PET-MAD (a learned potential, grain ang: 18, relaxed ang: 13) predicts that Mo Σ3(111) GB + O_i (site 1, 2× cell) has a segregation energy normalised per defect of -2.15 eV and a GB excess volume of 0.311 Å.

HSE06 predicts that Si hopping along Si³⁺-Si³⁺-O at a Si(001)/SiO2 interface, model B (entry 2: Si-Si 2.26 Å, Si-O-Si 125°) with charge +1 has an energy of formation relative to the atom in the silicon crystal and an identically charged host of 4.30 eV and an E<sub>m</sub> of 0 eV.

PET-MAD (a learned potential) predicts that O hopping along O-Si⁴⁺-O in amorphous SiO2, model A (around 3: Si-O-Si 119° and 126°) has a form. energy w.r.t. the atom in c-Si of 4.37 eV and an E<sub>m</sub> of 1.45 eV.

HSE06+SOC gives the indium dopant replacing silicon at site 1 of atomic plane 3 (coordinated by 4 Si) at the interface between silicon and amorphous Ti<sub>0.33</sub>Si<sub>0.67</sub>, sample 4 a segregation energy ΔE<sub>seg</sub> vs. bulk of -0.192 eV and a shift in the Schottky barrier for electrons of 0.449 eV.

r²SCAN (VASP, relaxed) gives S substituting for Si in atomic layer 1 of the interface between amorphous Ti<sub>0.33</sub>Si<sub>0.67</sub> and Si (site 2, coordinated by 1 Ti and 4 Si, sample 3) a segregation energy ΔE<sub>seg</sub> vs. bulk of -1.97 eV, a shift in the Schottky barrier for electrons of -0.373 eV and a volume change on adding the dopant of -2.34 Å³.

PET-MAD (a learned potential) predicts that a Σ3 twist (110) grain boundary in Mo with S in hole 1 and S for its roomy atom, in a 2-fold cell has a segregation energy normalised per defect of -0.666 eV, an E<sub>GB</sub> of 0.146 J m-2 and a GB excess volume of 0.623 Å.

the mean of r²SCAN and BEEF-vdW predicts that an oxygen adlayer on a W(110) slab strained by +1% has an adsorption energy E<sub>ads</sub> of O at 1/4 monolayer of -4.19 eV, a ΔE<sub>ads</sub>(O, 1/4 → 1/2 ML) of -4.13 eV, an energy of adsorption of additional oxygen from 1/2 up to 1 monolayer coverage of -3.61 eV, a work function shift at 1/4 ML coverage of -0.05 eV, an out-of-plane O vibration frequency at 1/4 monolayer of 493 cm⁻¹ and a swap energy of the two topmost layers of the oxygen-covered surface of 0.00 eV/atom.

r²SCAN (VASP, relaxed, arrangements: 3, spin orbit: False) gives Ge hopping along Si¹⁺-Ge(for Si²⁺)-O at a Si(110)/SiO2 interface, model D (entry 71: Si-Si 2.49 Å, Si-O-Si 163°) a form. energy w.r.t. the atom in c-Si of 3.25 eV and a hop reaction energy (E<sub>FS</sub> − E<sub>IS</sub>) of -1.54 eV.

PET-MAD (a learned potential) predicts that a Σ7(0001) twist grain boundary in ruthenium has a GB excess volume of 0.130 Å.

PET-MAD (a learned potential) gives B hopping along Si²⁺-O-Si⁴⁺ at a rough Si(001)/SiO2 interface (across 26: Si-O-Si 159°) at +0.4% strain a hop reaction energy (E<sub>FS</sub> − E<sub>IS</sub>) of 0.200 eV and an E<sub>m</sub> of 0.954 eV.

PET-MAD (a learned potential) gives the Rh Σ3(112) GB with S (site 1) and Cl (site 3) interstitials a segregation energy normalised per defect of -1.07 eV, an E<sub>GB</sub> of -1.08 J m-2 and a GB excess volume of 2.36 Å.

LDA (SIESTA, unrelaxed, basis: double-ζ polarised, transmission mesh ang: 100) predicts that a (10-11) grain boundary in ruthenium doped substitutionally with sulfur at the site of large local atomic volume has a GB resistance-area product (RA) of 0.6193 fΩ m².

r²SCAN (VASP, relaxed) gives Se in a void of the film (site 1, with 1 Ti and 7 Si as neighbours) at a contact of amorphous Ti0.50Si0.50 on Si, wide sample 6 a segregation energy ΔE<sub>seg</sub> vs. bulk of -1.51 eV, a shift in the Schottky barrier for electrons of -0.0995 eV and a volume change on adding the dopant of 24.5 Å³.

a tunnelling model on HSE06+SOC predicts that As for Ge in the film (site 3, with 1 Ti and 3 Si as neighbours) at a contact of amorphous Ti0.50(Si,Ge)0.50 on Si0.5Ge0.5, sample 7 has a log base 10 of the area-specific contact resistance in Ω cm² of -8.92.

a tunnelling model on HSE06+SOC gives the Sb_Ge defect with 7 Ti, 1 Ge and 1 Si neighbours in amorphous Ti<sub>0.50</sub>(Si,Ge)0.50 at its contact with the Si<sub>0.5</sub>Ge<sub>0.5</sub> substrate (site 20, wide sample 6) a log base 10 of the area-specific contact resistance in Ω cm² of -8.56.

LDA (CP2K, unrelaxed, minimal basis) predicts that a Σ5(210) CSL boundary in Ir decorated with P at interstice no. 1 has a GB resistance-area product (RA) of 0.4405 fΩ m².